Computed values

[DFT-LDA] Ag2Ga2Se3Te (C2), Sb at the Se position (site 1 of 2), 1/12 substitution (remark: doubtful): total spin moment per cell = 0.010 Bohr magnetons, highest spin moment of any atom = 0.002 Bohr magnetons
[SCAN+rVV10] ordered Hg0.5Zn0.5O(11-20) surface (R-3m), slab thickness = 9.6 Å: electron affinity (EA) = 4.46 eV